DFT results

Compound & Space group & System & Functional & Remark & Result & experimental value \\
\hline
PbSiAs2 & P3m1 & - & PBE & - & DOS within ~0.2 eV of EF 0.342 states/eV per atom; average vF 6.431 10⁵ m/s & - \\
AgCuSnSe3 & #8 & +1.5% uniaxial strain along [100] & PBEsol & doubtful & DOS within ~0.2 eV of EF 0.090 states/eV per atom & - \\
SnTe & #166 & on the lattice of GeTe & PBEsol & doubtful & DOS within ~0.2 eV of EF 0.134 states/eV per atom & - \\
GeS & #186 & - & LDA & - & DOS within ~0.2 eV of EF 0.083 states/eV per atom & - \\
Hf3VCN3 & #38 & on the lattice of Ti3VCN3 & PBE & - & DOS within ~0.2 eV of EF 0.341 states/eV per atom & - \\
CdNiO2 & #156 & - & r2SCAN & - & DOS within ~0.2 eV of EF 0.425 states/eV per atom; average vF 2.110 10⁵ m/s; spin polarization near the Fermi level -94.19 %; largest on-site spin moment 1.571 Bohr magnetons & - \\
Ni2As2S3Se3 & R3 & - & optB88-vdW & - & DOS within ~0.2 eV of EF 0.774 states/eV per atom & - \\
MoReTe4 & #187 & - & r2SCAN & - & DOS within ~0.2 eV of EF 0.321 states/eV per atom; spin polarization near the Fermi level 75.07 %; largest on-site spin moment 0.844 Bohr magnetons & - \\
Ag3Cu2NiSn2 & #38 & -1.5% biaxial strain in the (010) plane & r2SCAN & - & DOS within ~0.2 eV of EF 0.387 states/eV per atom & - \\
WTe2 & - & 2D form, +1.5% biaxial strain in its plane & PW91 & - & DOS within ~0.2 eV of EF 0.151 states/eV per atom & - \\
PtZnSb3 & #107 & - & PBE+D3(BJ) & - & DOS within ~0.2 eV of EF 0.512 states/eV per atom & - \\
CaZrPd2Pb & Cmmm & at 1 GPa & rSCAN & - & DOS within ~0.2 eV of EF 0.477 states/eV per atom & - \\
HfTiMoS6 & - & 2D form, on the lattice of HfSnMoS6 & PBE & - & DOS within ~0.2 eV of EF 0.488 states/eV per atom; spin polarization near the Fermi level 99.76 %; largest on-site spin moment 1.497 Bohr magnetons & - \\
BaGe & #63 & on the lattice of BaPb & PBEsol & - & DOS within ~0.2 eV of EF 0.344 states/eV per atom; average vF 4.282 10⁵ m/s & - \\
Si-II & - & - & r2SCAN & - & DOS within ~0.2 eV of EF 0.329 states/eV per atom; average vF 13.17 10⁵ m/s; polycrystalline shear modulus in the Voigt-Reuss-Hill approximation 52.20 GPa; Hill-averaged Young's modulus 135.1 GPa; energy relative to the Cmcm phase 319.9 meV per atom; Hill-averaged Poisson ratio 0.294 & Si (Fd-3m): shear modulus = 67 GPa (polycrystal, 298 K), Poisson's ratio = 0.23 (substrate); Si (diamond, Fd-3m): Young's modulus = 169 GPa (298 K, in the (111) plane) \\
Nb3GeS4O & #187 & - & PBEsol & - & DOS within ~0.2 eV of EF 0.456 states/eV per atom & - \\
WAl2 & #225 & on the lattice of TaAl2 & WC & - & DOS within ~0.2 eV of EF 1.236 states/eV per atom; average vF 3.369 10⁵ m/s & - \\
Co2ZrSi2 & #139 & -2.25% uniaxial strain along [110] & WC & - & DOS within ~0.2 eV of EF 0.469 states/eV per atom & - \\
Ga2O2Se & #139 & - & AM05 & - & DOS within ~0.2 eV of EF 0.192 states/eV per atom & - \\
beta-NiAl & - & at 4 GPa & PBE & - & DOS within ~0.2 eV of EF 0.403 states/eV per atom; average vF 7.462 10⁵ m/s & - \\
MoPdSi & #216 & - & r2SCAN & - & DOS within ~0.2 eV of EF 0.422 states/eV per atom; average vF 1.919 10⁵ m/s; spin polarization near the Fermi level 93.52 %; largest on-site spin moment 1.688 Bohr magnetons & - \\
AgSn & #194 & - & r2SCAN+D3(BJ) & - & DOS within ~0.2 eV of EF 0.356 states/eV per atom; average vF 11.59 10⁵ m/s & - \\
WC-type NbN & #187 & on the lattice of WN & PBE & - & DOS within ~0.2 eV of EF 0.097 states/eV per atom & - \\
TiNb2N3 & #164 & on the lattice of HfNb2N3 & LAK & - & DOS within ~0.2 eV of EF 0.481 states/eV per atom & - \\
NiAs-type TiTe & #194 & - & LDA & - & DOS within ~0.2 eV of EF 0.677 states/eV per atom; average vF 2.450 10⁵ m/s & - \\
CoF & #225 & at 10 GPa & LDA & doubtful & DOS within ~0.2 eV of EF 1.819 states/eV per atom & - \\
VMnN & I-4m2 & - & r2SCAN & doubtful & DOS within ~0.2 eV of EF 0.490 states/eV per atom; spin polarization near the Fermi level -17.65 %; largest on-site spin moment 2.978 Bohr magnetons & - \\
NaCl-type InSe & - & - & PBE & - & DOS within ~0.2 eV of EF 0.521 states/eV per atom & - \\
Li3ZnSn & #160 & +3.6% uniaxial strain along [0001], other dimensions held & PBE & - & DOS within ~0.2 eV of EF 0.217 states/eV per atom; E(ε) − E(0) 5.181 meV per atom; σ (uniaxial, tension positive) 2.571 GPa & - \\
MnCuCd2 & #123 & +1.2% biaxial strain in the (001) plane & PBE & - & DOS within ~0.2 eV of EF 0.632 states/eV per atom; spin polarization near the Fermi level -53.07 %; largest on-site spin moment 3.722 Bohr magnetons; mean biaxial stress (tension positive) 0.425 GPa & - \\
TaGeSi & #107 & - & LDA & - & DOS within ~0.2 eV of EF 0.287 states/eV per atom; average vF 7.463 10⁵ m/s & - \\
NiInSn2 & #187 & - & r2SCAN+rVV10 & doubtful & DOS within ~0.2 eV of EF 0.583 states/eV per atom & - \\